Calculated properties

crystal  space group  system  functional  magnetic moment [μB/atom]
YRh2B2C  -  film, in (100) orientation,, thickness of about 8 Å, with substitution of the outermost Rh by Cu  DFT (r2SCAN)  0.0
U4SbPN4  Cmmm  -  HISS  0.6
Co2Ge  -  film, in (100) orientation,, thickness ≈ 7 Å  DFT (r2SCAN)  1.0
Ba2VO4  I4/mmm, #139  -  sX-LDA  0.1
MoWVSnS8  Cm  -  HSE06+D3(BJ)  0.1
MnAlSi  P4/nmm, #129  (001) slab, film thickness 11.4 Å  DFT (LDA)  0.5
MnNiSe2S2  Cm, #8  -  GAM  0.5
NdAlH6  R-3m, #166  (11-20) slab, film thickness 6.3 Å  HISS  0.4